{"formula": "Be3ZnTe3S", "sg": "R3m", "case": "Cm order with 50% unlike pairs", "xc": "HSE06", "computed band gap [eV]": 2.58}
{"formula": "Ti3TaC2Ge2", "sg": "Pmm2", "case": "+1.6% uniaxial strain along [001]", "xc": "PBEsol", "computed band gap [eV]": 0.00}
{"formula": "HfSn3S3Se5", "sg": "P3m1", "case": "+2% biaxial strain in the (0001) plane", "xc": "HSE06", "computed band gap [eV]": 1.37}
{"formula": "Ba2FePbO6", "sg": "Fm-3m", "case": "at 3 GPa", "xc": "TM", "remark": "not the ground state", "computed band gap [eV]": 0.00}